DFT results

Task: estimate the r²SCAN result for CsCaScF6 (P-6).
Answer: formation enthalpy -3.86 eV atom⁻¹

Task: estimate the MS0 result for Cu4AlGaS6 (No. 8) (remark: doubtful: it includes the strain energy of another functional's geometry).
Answer: formation enthalpy -0.56 eV atom⁻¹

Task: estimate the MS-B86bl result for YVB4 (No. 191).
Answer: formation enthalpy -0.67 eV atom⁻¹

Q: What does r2SCAN+SOC give for Li2GaF5 (P4/mmm)?
A: The formation enthalpy is -2.72 eV atom⁻¹.

Q: What does LDA give for TiSiTaC3 (No. 44) (remark: doubtful: it includes the strain energy of another functional's geometry)?
A: The formation enthalpy is -0.22 eV atom⁻¹.

Q: What does GGA-PBEsol give for BaCu2GeS3Se (No. 1)?
A: The formation enthalpy is -0.79 eV atom⁻¹.

Q: What does r²SCAN give for Cd3Hg2STe4 (No. 44)?
A: The formation enthalpy is -0.45 eV atom⁻¹.

Task: estimate the GGA-PBEsol result for CaTlAlS4 (Cmcm).
Answer: formation enthalpy -1.03 eV atom⁻¹

Q: What does SevenNet-l3i5 (machine-learned potential) give for TlSe3Cl (No. 160) (remark: doubtful: it relaxed to a cell whose proportions differ from the given one's by over 8%)?
A: The formation enthalpy is -0.23 eV atom⁻¹.

Q: What does HSE give for Cu2HgPbS2Se2 (No. 42)?
A: The formation enthalpy is -0.28 eV atom⁻¹.

Task: estimate the GGA-PBEsol result for BaSrRh4Ge2As2 (Amm2).
Answer: formation enthalpy -0.80 eV atom⁻¹

Q: What does SOGGA give for LaTi2Zn4 (No. 139)?
A: The formation enthalpy is -0.28 eV atom⁻¹.

Q: What does PET-MAD-S 1.6 (machine-learned potential) give for In2Ga3AlNP5 (Cm)?
A: The formation enthalpy is -0.42 eV atom⁻¹.

Task: estimate the GGA-PBEsol result for HgMgC4N4S4 (I-4).
Answer: formation enthalpy -0.01 eV atom⁻¹

Q: What does OFR2 give for Au3AgBi2 (I4/mmm)?
A: The formation enthalpy is 0.09 eV atom⁻¹.

Q: What does vdW-DF2 give for Sr3Ag2PdZn3Ga3 (No. 8)?
A: The formation enthalpy is -0.40 eV atom⁻¹.

Task: estimate the SOGGA result for In4AlAsSb4 (No. 160).
Answer: formation enthalpy -0.03 eV atom⁻¹

Q: What does r2SCAN+D3(BJ) give for Mo3N2 (No. 167)?
A: The formation enthalpy is -0.38 eV atom⁻¹.

Q: What does r2SCAN-L give for ZrTaV2Ge2 (No. 99)?
A: The formation enthalpy is -0.51 eV atom⁻¹.

Task: estimate the GGA-PBEsol result for IrCuAl2 (No. 225).
Answer: formation enthalpy -0.57 eV atom⁻¹

Task: estimate the LDA result for TaIrPtNi (No. 47).
Answer: formation enthalpy -0.58 eV atom⁻¹

Q: What does optB88-vdW give for Mo3Ag (No. 71)?
A: The formation enthalpy is 0.44 eV atom⁻¹.

Q: What does WC give for orthorhombic YAlO3 (remark: doubtful: it includes the strain energy of another functional's geometry)?
A: The formation enthalpy is -3.44 eV atom⁻¹.
When it is measured, the formation enthalpy is -1813.4 kJ/mol (perovskite, 298 K).

Task: estimate the r²SCAN result for KAuBr2 (No. 194).
Answer: formation enthalpy -1.11 eV atom⁻¹

Task: estimate the PET-OMat-S+D3(BJ) (machine-learned potential) result for K2AuCuS2 (No. 12).
Answer: formation enthalpy -0.75 eV atom⁻¹

Q: What does r²SCAN give for Ca3GaN (No. 221)?
A: The formation enthalpy is -0.71 eV atom⁻¹.

Task: estimate the r2SCAN+rVV10 result for Ni4ZnSb (No. 12).
Answer: formation enthalpy -0.07 eV atom⁻¹

Task: estimate the GGA-PBEsol result for Na2PdH6 (No. 225).
Answer: formation enthalpy -0.25 eV atom⁻¹

Q: What does HSE give for NbW3 (P4/mmm)?
A: The formation enthalpy is -0.06 eV atom⁻¹.

Q: What does PET-MAD-S 1.6 (machine-learned potential) give for Lu4SnN2S (P-6m2)?
A: The formation enthalpy is -1.70 eV atom⁻¹.

Q: What does HSE give for ScAgGa (P-6m2)?
A: The formation enthalpy is -0.48 eV atom⁻¹.

Q: What does LDA give for AlGa3CO4 (No. 9)?
A: The formation enthalpy is -1.73 eV atom⁻¹.